Calculated properties

gas-phase reaction RuCp2 + Si(OH)(NH2)3 → Ru(OSi(NH2)3)Cp + CpH, second reactant: a molecular model of a silanol on nitride; surface modeled: silicon nitride
functional: transition-state theory with Eckart tunneling on PBE0-D3(BJ)//ωB97X-D3(BJ)
remark: not checked against measurements; another of the model's groups binds in the highest saddle, which may lie too low; part of the path wasn't followed, so the barrier may be higher
log₁₀[k_∞(100 °C)/(cm³ molec⁻¹ s⁻¹)]: -38.2
log₁₀[k_∞(200 °C)/(cm³ molec⁻¹ s⁻¹)]: -33.4
log₁₀[k_∞(300 °C)/(cm³ molec⁻¹ s⁻¹)]: -30.2
log₁₀[k_∞(400 °C)/(cm³ molec⁻¹ s⁻¹)]: -28.0

the gas-phase abstraction MoBr4 + H → MoBr3 + HBr
functional: transition-state theory with Eckart tunneling on PBE0-D3(BJ)//ωB97X-D3(BJ)
remark: not checked against measurements
log₁₀[k_∞(100 °C)/(cm³ molec⁻¹ s⁻¹)]: -10.6
log₁₀[k_∞(200 °C)/(cm³ molec⁻¹ s⁻¹)]: -10.4
log₁₀[k_∞(300 °C)/(cm³ molec⁻¹ s⁻¹)]: -10.3
log₁₀[k_∞(400 °C)/(cm³ molec⁻¹ s⁻¹)]: -10.2

formation of Mo(SiH3O)(OH)Br2 from MoO2Br2 and SiH4 via gas-phase addition
functional: transition-state theory with Eckart tunneling on r2SCAN-D4//ωB97X-D3(BJ)
remark: not checked against measurements; needs a change of spin, so may be far slower; may be far slower at low pressure; a path in another spin may be far faster
singlet-channel log₁₀[k_∞(100 °C)/(cm³ molecule⁻¹ s⁻¹)]: -34.8
singlet-channel log₁₀[k_∞(200 °C)/(cm³ molecule⁻¹ s⁻¹)]: -30.4
singlet-channel log₁₀[k_∞(300 °C)/(cm³ molecule⁻¹ s⁻¹)]: -27.5
singlet-channel log₁₀[k_∞(400 °C)/(cm³ molecule⁻¹ s⁻¹)]: -25.4

gas-phase reaction Mo(cyclo[CH2CHCHCHCHCHCH])(CO)2 + SiH3OH → MoH(cyclo[CH2CHCHCHCHCHCH])(OSiH3)(CO)2, second reactant: a molecular model of a lone silanol, in its smallest model; surface modeled: silica
functional: transition-state theory with Eckart tunneling on PW6B95-D3(BJ)//ωB97X-D3(BJ)
remark: not checked against measurements
log₁₀[k_∞(100 °C)/(cm³ molec⁻¹ s⁻¹)]: -16.2
log₁₀[k_∞(200 °C)/(cm³ molec⁻¹ s⁻¹)]: -16.0
log₁₀[k_∞(300 °C)/(cm³ molec⁻¹ s⁻¹)]: -15.8
log₁₀[k_∞(400 °C)/(cm³ molec⁻¹ s⁻¹)]: -15.7